Calculated properties

RPBE//rev-vdW-DF2 run on the reaction Co(iPr-amd)2* → Co(CH3CH(CH3)NC(CH2)NCH(CH3)CH3)(iPr-amd)* + H* on Co/Si-terminated CoSi2(110), iPr-amd: N,N'-diisopropylacetamidinate (remark: this method puts whole depositions too far uphill; may be bound too weakly, as this method favours another spin) finished: reaction energy E_rxn, non-interacting separate adsorbates = -0.18 eV
ωB97M-V//ωB97X-D3(BJ) run on gas-phase electron-impact dissociative ionization BH2(NiPr2) + e⁻ → H⁺ + BH(NiPr2) + 2e⁻ (remark: not checked against measurements) finished: 0 K thermochemical limit for the reaction = 18.01 eV
RPBE//r²SCAN+rVV10 run on hydroxylated hexagonal La2O3(0001) surface with 10.0 OH/nm², reaction OH* + H2O2 → OOH* + H2O (surface group's replacement), lateral cell area of 1.20 nm² (remark: not checked against measurements) finished: adsorption energy of the reactant before it reacts (negative values mean binding) = -0.53 eV, reaction energy from separated reactants to separated products, best site found = -0.38 eV
r²SCAN run on amorphous In-Ga-Zn-O (In:Ga:Zn = 1:2:1), O atom (bonded to 2 In and 2 Zn; 2.86 Å from the defect) at an O vacancy (charge 0; the missing O was bonded to 1 In and 2 Ga; nearest metals Ga at 1.5 Å, Ga at 1.6 Å, In at 2.3 Å, Zn at 2.9 Å and Zn at 2.9 Å) (remark: not checked against measurements; a learned potential made the glass; with the core hole its sign may differ) finished: O 1s BE shift (initial state only) vs. mean O BE of the defect-free film = 0.06 eV, initial-state oxygen 1s core-electron binding energy minus that of the same atom without the defect = 0.15 eV
r²SCAN on HSE06 geometries run on HfZrO4 (space group Pc), Sc on Hf's site next to interstitial H, polar orthorhombic phase, Hf and Zr in alternate (001) planes, charge -1, spin 1/2, about C1 symmetry, nucleus: O with 2 Hf at 2.11 to 2.27 Å and 2 Zr at 2.14 to 2.23 Å, 2.23 Å from the atom with the most spin (remark: this charge is never the stable one) finished: ∫(ρ↑ − ρ↓) dV over the atom's Voronoi cell = 0.052 electrons
ωB97X-D3(BJ) run on the gas-phase protolysis Co(tmeda)Cl2 + HN(CH3)2 → Co(N(CH3)2)(tmeda)Cl + HCl, tmeda: tetramethylethylenediamine finished: distance between the Co and Cl atoms of the reacting bond in the first reactant = 2.21 Å, Mayer bond index for the Co-Cl bond that reacts in the first reactant = 0.85, Co Hirshfeld charge (first reactant) = 0.26 e, second reactant's reacting H–N bond length = 1.01 Å, H–N Mayer bond order in the second reactant (reacting bond) = 0.98
PBEsol on HSE06 geometries run on Si3N4 on (001) silicon, N dangling bond (backed by two Si) with added H (charge +2; 0.1 Å into the amorphous Si3N4 from the interface; nearest its centre are H at 0.5 Å, N at 0.5 Å and Si at 1.9 Å) in a stack (remark: atoms' shifts narrowly missed their lab check; one small model of the interface; includes a wider rearrangement of the stack) finished: defect-induced initial-state Si 2p binding-energy shift for one atom 3.2 Å from the defect center (lower-valued of 2 site types at that distance) = 0.09 eV, defect-induced initial-state Si 2p binding-energy shift for one atom 3.2 Å from the defect center (higher-valued of 2 site types at that distance) = 0.49 eV, defect-induced initial-state N 1s core-level shift for one atom 3.2 Å from the defect center = 0.60 eV, defect-induced initial-state N 1s core-level shift for one atom 3.4 Å from the defect center = 0.43 eV, defect-induced initial-state Si 2p core-level shift for one atom 3.5 Å from the defect center = 0.80 eV, defect-induced initial-state N 1s core-level shift for one atom 3.6 Å from the defect center = 0.54 eV
r²SCAN+rVV10 run on bare, unpassivated (100) TiN, C atom (in C2H6N; bonded to 3 H and N; one of 2 alike) of the adsorbed product of the step ZrCp(NMe2)3 → Zr(C5H5)(NMe2)2* + NMe2*, surface coverage 0.86 nm⁻² (remark: the program warned about the relaxation's electronic state; the product may have lower forms) finished: smallest bond length d(C–H) = 1.09 Å, longest C–H bond length = 1.11 Å, bond distance R(C–N) = 1.44 Å, vertical distance above the highest heavy atom of the adsorbate-free surface = 2.9 Å
ωB97M-V/SMD//B3LYP-D4 run on first intermediate in the aqueous cleavage of the Ti-N bond of Ti(OH)3-NH2 (a cluster model of the oxidised surface of a nitride of Ti) by HF2⁻, 3 further explicit waters, etchant at 1 mol/L, a path on which the metal first binds the new group; at this point: with the bond whole and a new group other than water on the metal finished: Ti–N(leaving group) Wiberg bond index = 0.33, bond order (Wiberg) of the new Ti–F linkage = 0.63
rev-vdW-DF2 run on pristine (110) face of RuO2, ordered monolayer of the sulfonic acid C12H26O3S (R-SO3H → RSO3* + H*, R = dodecyl, H* on a surface anion), 2-molecule cell, 3.4 molecules/nm² (remark: this kind of calculation missed its lab check; r2SCAN+rVV10's magnetism here may be an artefact; without spin, though the layer may be magnetic) finished: z_max(molecules) − z_max(uncoated surface), excluding H atoms = 11.2 Å
DD-RSH-CAM run on Al7BN8 (space group Cm), interstitial Si, an ordered alloy (remark: a lower state may be missing; the guest may have taken a host atom's site; not converged with the cell's size; this method missed its lab check) finished: (+4/+2) charge transition level above the VBM = 2.64 eV, (+4/+2) charge transition level below the CBM = 3.26 eV
LAK on r²SCAN geometries run on low-density a-InGaZnO4 (ρ = 4.75 g/cm³), O atom (bonded to 1 In, 1 Ga and 1 Zn; 3.77 Å from the defect) at an O vacancy holding two H (charge 0; as two H on metals; the missing O was bonded to 1 In and 3 Zn; nearest metals Zn at 1.8 Å, In at 1.9 Å, Zn at 2.0 Å, Zn at 3.2 Å and Zn at 3.2 Å) (remark: such values missed their lab check; a learned potential made the glass; includes a lasting rearrangement of the glass) finished: ¹⁷O quadrupole coupling constant (C_Q) = 3.56 MHz
r²SCAN run on O vacancy with added H near the interface of orthorhombic Hf0.5Zr0.5O2(100) on amorphous SiO2, 5.7 Å into the a-SiO2 from interface 1 (remark: one site in one model; a metastable level in HSE06; the passivant doesn't stay bonded at the defect; its depth differs with its charge; the same calculation in HSE06 missed its lab check) finished: Et − EV (+2/+1, o-Hf0.5Zr0.5O2) = 0.25 eV
r²SCAN run on SiGe (space group F-43m) doped with Zn to 1.5×10²¹ cm⁻³ (6.25% substitution of Si), chemically ordered alloy, periodic neutral impurities, r2SCAN lattice of the undoped host, spin-orbit coupling neglected (remark: not checked against measurements) finished: position of the L conduction-band minimum relative to Ec before doping = 0.421 eV, doping-induced change in the conduction valley offset EL − Ec = 0.043 eV
transition-state theory on RPBE with r²SCAN+rVV10's prefactor run on Ni/Au(111) (single adatom, 1.5% biaxial tensile strain) (remark: not checked against measurements; only a scale, as the barrier is under 3 kT) finished: rate constant k_hop(250 °C) per path, easiest direction = 2.6e+11 s⁻¹, rate constant k_hop(400 °C) per path, easiest direction = 4.7e+11 s⁻¹
ωB97M-V/C-PCM//B3LYP-D4 run on Si–Si bond scission by NH2O⁻ in water for the silicon model cluster Si(SiH3)2F–SiH3, 3 additional explicit H₂O, etchant at 1 mol L⁻¹, associative reaction path (remark: this method missed its lab check; the change with temperature is unreliable; rough, as its top isn't a saddle) finished: decadic logarithm of the Eyring–Polanyi rate per bond in s⁻¹ at 80 °C with etchant at 1 mol dm⁻³ = 1.8